compound & symmetry & theory & result \\
\hline
CoNiAl2 intermetallic & P4/mmm, no. 123 & r2SCAN & colour CIELAB (L*) 70; colour CIELAB (a*) 3; colour CIELAB (b*) 1; colour CIELAB (C*) 3 \\
Rb3FeSe4 & C2 & r2SCAN+rVV10 & volume 32.8 Å³/atom \\
PbPdUO6 (lead palladium uranium oxide) & P-31c, no. 163 & r2SCAN & electron density of states mass 5.1 m_e; effective density of conduction states at 300 K 2.9e+20 per cm³; distance to the next conduction band 0.00 eV; hole mass 1.3 m_e; hole density of states mass 2.1 m_e; effective density of valence states at 300 K 7.7e+19 per cm³ \\
MoSSe2TeW & P3m1, no. 156 & r2SCAN+rVV10 & plasma frequency 0.45 eV; rms Fermi velocity 1.74 ×10⁵ m/s; resistivity times mean free path 465 ×10⁻¹⁶ Ω m²; lowest plasma frequency 0.00 eV; highest plasma frequency 0.55 eV; resistivity times mean free path along best axis 310 ×10⁻¹⁶ Ω m² \\